Calculated properties

When gaseous NbF5(NHMe2)⁺ (doublet, in loosely held pieces, cation of: (dimethylamine)pentafluoroniobium) is calculated with ωB97X-D3(BJ), the zero-point energy is 2.812 eV. We ran ωB97X-D3(BJ) on gaseous TeMePh⁻ (doublet, in loosely held pieces, anion of: methyl(phenyl)tellurium) (remark: the ion is at best metastable) and found that its zero-point energy is 3.304 eV. When gaseous Co(CO)(NO)(thf) (name: carbonyl(nitrosyl)(tetrahydrofuran)cobalt) is calculated with ωB97X-D3(BJ), the zero-point energy is 3.660 eV. When gaseous Sn(hmds)(OH) (name: (bis(trimethylsilyl)amido)(hydroxo)tin) is calculated with ωB97X-D3(BJ), the zero-point energy is 6.630 eV. When gaseous TiCl3(dmae)⁺ (doublet, rearranged, cation of: trichloro(2-dimethylaminoethoxo)titanium) is calculated with ωB97X-D3(BJ), the zero-point energy is 4.045 eV. When gaseous NbCl4(OSiMe3) (name: tetrachloro(trimethylsiloxo)niobium) is calculated with ωB97X-D3(BJ), the zero-point energy is 3.314 eV. We ran ωB97X-D3(BJ) on gaseous Nb(O)H(OiPr)2 (name: hydridodiisopropoxooxoniobium) and found that its zero-point energy is 5.663 eV. We ran ωB97X-D3(BJ) on gaseous W(CO)5(thf) (name: pentacarbonyl(tetrahydrofuran)tungsten) and found that its zero-point energy is 4.387 eV. When gaseous TiCl4(py)⁺ (doublet, cation of: tetrachloro(pyridine)titanium) is calculated with ωB97X-D3(BJ), the zero-point energy is 2.668 eV. We ran ωB97X-D3(BJ) on gaseous YCl3(PMe3)⁻ (doublet, anion of: trichloro(trimethylphosphine)yttrium) and found that its zero-point energy is 3.202 eV. When gaseous SbCl2(OSiMe3)⁺ (doublet, cation of: dichloro(trimethylsiloxo)antimony) is calculated with ωB97X-D3(BJ), the zero-point energy is 3.158 eV. When gaseous Co2(CO)8⁻ (doublet, anion of: dicobalt octacarbonyl) is calculated with ωB97X-D3(BJ), the zero-point energy is 1.766 eV. We ran ωB97X-D3(BJ) on gaseous SbH(tBu)2 (name: bis(tert-butyl)hydridoantimony) and found that its zero-point energy is 6.846 eV. When gaseous Cu(nacnac)(CNMe) (name: (N,N'-dimethyl-2,4-pentanediiminato)(methyl isocyanide)copper) is calculated with ωB97X-D3(BJ), the zero-point energy is 6.601 eV. When gaseous CoCp(C4H6)⁺ (doublet, cation of: (butadiene)(cyclopentadienyl)cobalt) is calculated with ωB97X-D3(BJ), the zero-point energy is 4.770 eV. We ran ωB97X-D3(BJ) on gaseous TeH(hmds)⁻ (doublet, anion of: (bis(trimethylsilyl)amido)hydridotellurium) and found that its zero-point energy is 6.362 eV. We ran ωB97X-D3(BJ) on gaseous RhCp(CO)(thf) (name: carbonyl(cyclopentadienyl)(tetrahydrofuran)rhodium) and found that its zero-point energy is 5.791 eV. We ran ωB97X-D3(BJ) on gaseous CoCp(CO)(py)⁺ (doublet, cation of: carbonyl(cyclopentadienyl)(pyridine)cobalt) and found that its zero-point energy is 5.070 eV. We ran ωB97X-D3(BJ) on gaseous Ti(OMe)4(OMe2)⁻ (doublet, anion of: (dimethyl ether)tetramethoxotitanium) and found that its zero-point energy is 6.706 eV. When gaseous WCl5(NMe3)⁺ (singlet, cation of: pentachloro(trimethylamine)tungsten) is calculated with ωB97X-D3(BJ), the zero-point energy is 3.638 eV. We ran ωB97X-D3(BJ) on gaseous MnCp(CO)(OH2)⁺ (sextet, cation of: aqua(carbonyl)(cyclopentadienyl)manganese) and found that its zero-point energy is 3.126 eV. When gaseous AlMe2(iPr-amd)⁺ (doublet, cation of: (N,N'-diisopropylacetamidinato)dimethylaluminium) is calculated with ωB97X-D3(BJ), the zero-point energy is 8.635 eV. We ran ωB97X-D3(BJ) on gaseous NiH(dmamp) (name: (1-dimethylamino-2-methyl-2-propoxo)hydridonickel) and found that its zero-point energy is 5.658 eV. We ran ωB97X-D3(BJ) on gaseous Sc(SMe)3⁻ (doublet, anion of: tris(methanethiolato)scandium) and found that its zero-point energy is 3.154 eV. When gaseous Ru(CO)(tBu-dad) (name: carbonyl(1,4-di-tert-butyl-1,4-diazabutadiene)ruthenium) is calculated with ωB97X-D3(BJ) (remark: a ground state's spin is unsure), the zero-point energy is 8.123 eV. We ran ωB97X-D3(BJ) on gaseous Sc(NMe2)3⁻ (doublet, anion of: tris(dimethylamido)scandium) and found that its zero-point energy is 6.584 eV. When gaseous Mn(EtCp)(OH) (name: (ethylcyclopentadienyl)(hydroxo)manganese) is calculated with ωB97X-D3(BJ), the zero-point energy is 4.150 eV.